First-principles data

* alpha-quartz SiO2 in P3221, Sb on Si's site, in its lowest form at each charge: HSE (remark: not checked against measurements) transition level ε(+1/0) measured from the VBM 3.56 eV, pressure derivative of the (+1/0) level position above the valence-band maximum 93 meV/GPa, linear pressure coefficient of E_CBM − ε(+1/0) 12 meV/GPa
* OH adsorbed on the Ir(111) surface precovered with 13.6 × 10^14 F atoms/cm², in-plane cell area 1.03 nm²: RPBE//rev-vdW-DF2 (remark: the same calculation in rev-vdW-DF2 missed its lab check on clean surfaces) formation energy referenced to gas-phase H₂O and H₂ 0.48 eV, E_ads − E_ads(clean surface), positive if weaker -0.19 eV